According to r2SCAN-D4/SMD//B3LYP-D4, Si-Br bond scission by HF in the halogen-etched Si model cluster Si(SiH3)3-Br in water (6 additional explicit H₂O, etchant at 1 mol L⁻¹, associative reaction path) (remark: this method missed its lab check; no saddle was found, so a constrained structure stands in for it) has a G_rel of the 1st TS (forming Si–F bond, 25 °C, zero at separated reactants) of 32.0 kJ mol⁻¹.
At the DLPNO-CCSD(T)/CBS//B3LYP-D4 plus ωB97M-V/SMD solvation level, the oxidative attack of ClO⁻ on the Si–Si bond of the Si(SiH3)2F–SiH3 cluster model of Si in water (reactants plus 3 explicit H2O, etchant conc. 1 M, multistep oxidative route) (remark: this method missed its lab check; no saddle was found, so a constrained structure stands in for it) shows a G_rel of the 1st TS (forming Si–O bond, 25 °C, zero at separated reactants) of 39.4 kJ mol⁻¹.
At the PBE0-D3(BJ)/SMD//B3LYP-D4 level, the attack of HF2⁻, accompanied by NH4⁺, that cleaves the Ga–N bond of Ga(OH)2(H2O)-NHGa(OH)2(H2O) (a molecular model of GaN) in water (via initial addition of the incoming ligand to the metal, 1 M etchant as a preformed complex, 3 added explicit waters) (remark: this method missed its lab check; includes the metal's uptake of water; the metal may hold too few waters; forms with a further bridge, which can be much lower, were left out) shows a G_rel of the 1st TS (forming Ga–F bond, 25 °C, zero at separated reactants) of 3.2 kJ mol⁻¹.
At the r2SCAN-D4/SMD//B3LYP-D4 level, the aqueous cleavage of the Ge-Si bond of Ge(OH)2F-SiH3 (a cluster model of SiGe) by F⁻ (3 further explicit waters, etchant at 1 mol/L, associative path) (remark: this method missed its lab check) shows a G_rel of the 1st TS (forming Ge–F bond, 25 °C, zero at separated reactants) of 4.2 kJ mol⁻¹.
At the r2SCAN-D4/SMD//B3LYP-D4 level, H3PO4 attack on a SiF3-OGe(OH)3 cluster representing oxidized SiGe with Si–O bond rupture in aqueous medium (3 additional explicit H₂O, etchant at 1 mol L⁻¹, associative reaction path) (remark: this method missed its lab check) shows a G_rel of the 1st TS (forming Si–O bond, 25 °C, zero at separated reactants) of 8.0 kJ mol⁻¹ and a ΔG(INT1, adduct) at 25 °C relative to separated reactants of -11.0 kJ mol⁻¹.
At the PBE0-D3(BJ)/SMD//B3LYP-D4 level, In–N bond breaking in In(OH)2(H2O)-NHIn(OH)2(H2O) (InN model cluster) by H2O2(aq) with its O–O bond retained (1 M etchant, 3 more waters treated explicitly, bond from the metal to the incoming group forms first) (remark: this method missed its lab check; includes the metal's uptake of water; the metal may hold too few waters; forms with a further bridge, which can be much lower, were left out) shows a Gibbs free energy difference ΔG at 25 °C of transition state 1 (In-O formation accompanied by H transfer) with respect to the sum of the isolated reactants of -6.5 kJ mol⁻¹, a ΔG‡(TS2) with respect to the separated reactants for In–N bond scission at 25 °C of 28.9 kJ mol⁻¹ and a free energy of the product complex with respect to the isolated reactants at 25 °C of -34.3 kJ mol⁻¹.
At the r2SCAN-D4/SMD//B3LYP-D4 level, the aqueous cleavage of the Si-Si bond of SiF3-SiH2PH2 (a cluster model of phosphorus-doped silicon) by HF2⁻ (3 further explicit waters, etchant at 1 mol/L, associative path) (remark: this method missed its lab check; no saddle was found, so a constrained structure stands in for it) shows a G_rel of the 1st TS (forming Si–F bond, 25 °C, zero at separated reactants) of 27.5 kJ mol⁻¹.
According to r2SCAN-D4/SMD//B3LYP-D4, the aqueous cleavage of the Ge-Ge bond of Ge(OH)2-Ge on an edge of a ten-atom cage cut from germanium and capped with H, as on a (100) face (a cluster model of germanium) by water (extra explicit H2O: 3, medium: pure water, mechanism: direct with no adduct) (remark: this method missed its lab check; no saddle was found, so a constrained structure stands in for it) has a G_rel of the first TS (Ge-O forming, Ge-Ge breaking) at 25 °C, referenced to the free reactants of 120.9 kJ mol⁻¹.